First-principles data

Within r2SCAN on HSE06 geometries, a pair made of C at the O position and Ti at the Hf position in ferroelectric orthorhombic HfO2 (charge -1, spin 1/2, on the O site with 3 Hf at a mean 2.10 Å, about C1 symmetry, nucleus: O with 2 Hf at 2.02 to 2.12 Å and 1 Ti at 2.10 Å, 2.66 Å from the atom with the most spin) (remark: this charge is never the stable one; the electron may be partly the host's own; in a test radical the isotropic part was over 25% off the all-electron value) is found to have an isotropic ¹⁷O hyperfine constant A_iso of -12.4 MHz and a uniaxial hyperfine constant b of the oxygen-17 nucleus (A∥ = a + 2b) of -6.54 MHz.
A pair made of F at the O position and Ti at the Hf position in ordered Hf0.5Zr0.5O2 (space group Pc) (polar orthorhombic phase, Hf and Zr in alternate (001) planes, charge +2, spin 1/2, on the O site with 1 Hf and 2 Zr at a mean 2.11 Å, about C1 symmetry, nucleus: O with 2 Hf at 2.06 to 2.11 Å and 1 Zr at 2.19 Å, 2.78 Å from the atom with the most spin) was studied in PBEsol on HSE06 geometries, where its isotropic ¹⁷O hyperfine constant A_iso equals -3.46 MHz, its uniaxial hyperfine constant b of the oxygen-17 nucleus (A∥ = a + 2b) equals -7.15 MHz, its eQV_zz/h at the ¹⁷O nucleus equals 0.76 MHz and its ∫(ρ↑ − ρ↓) dV over the atom's Voronoi cell equals 0.045 electrons.
W on Zr's site in monoclinic ZrO2 (space group P21/c) (charge -1, spin 3/2, about C1 symmetry, nucleus: O with 3 Zr at 2.14 to 2.25 Å and 1 W at 2.15 Å, 2.15 Å from the atom with the most spin) was studied in r2SCAN on HSE06 geometries (remark: in a test radical the isotropic part was over 25% off the all-electron value), where its isotropic ¹⁷O hyperfine constant A_iso equals -1.71 MHz and its uniaxial hyperfine constant b of the oxygen-17 nucleus (A∥ = a + 2b) equals 1.08 MHz.
Tc at the Al position in sapphire (Al2O3) (charge -1, spin 1/2, about C3 symmetry, nucleus: O with 4 Al at 1.83 to 2.01 Å, 4.4 Å from the atom with the most spin, mean of 3 alike) was studied in DFT-HSE06, where its isotropic ¹⁷O hyperfine constant A_iso equals -1.45 MHz, its uniaxial hyperfine constant b of the oxygen-17 nucleus (A∥ = a + 2b) equals -0.28 MHz, its eQV_zz/h at the ¹⁷O nucleus equals 2.17 MHz, its quadrupole asymmetry parameter equals 0.20, its ∫(ρ↑ − ρ↓) dV over the atom's Voronoi cell equals 0.001 electrons and its spin-up minus spin-down p occupation in the atom's PAW sphere equals 0.001 electrons.